DFT results

Q: What does rVV10 give for a sheet of Bi$_{2}$BaO$_{4}$ in R$\bar{3}$m (2-layer slab)?
A: The computed electronic band gap is 2.26 eV.

Q: What does r²SCAN give for the (110) surface of ZrAuIn in F-43m (20.4 Å film)?
A: The computed electronic band gap is 0.00 eV.

Q: What does HSE give for the (001) AgAsS surface in Pnma (5.9 Å thick film)?
A: The computed electronic band gap is 0.00 eV.

Q: What does vdW-DF-cx give for a (010) film of BiScS$_{2}$ (approximately 7 Å in thickness, {11-20}-oriented with respect to the parent hexagonal axes)?
A: The computed electronic band gap is 0.00 eV.

Task: estimate the r2SCAN+D3(BJ) result for the (110) In$_{2}$PdSc surface in C2/m (11.2 Å thick film).
Answer: computed electronic band gap 0.00 eV

Q: What does HISS give for the (100) ordered Cd$_{0.4}$Zn$_{0.6}$S surface in C2 (17.6 Å thick film)?
A: The computed electronic band gap is 2.56 eV.

Q: What does BEEF-vdW give for the (10$\bar{1}$1) Zn$_{4}$Cu$_{2}$Mg surface in R$\bar{3}$m (10.8 Å thick film)?
A: The computed electronic band gap is 0.00 eV.

Task: estimate the HISS result for the (11-20) surface of RbMgCrBr6 in P312 (10.0 Å film).
Answer: computed electronic band gap 2.83 eV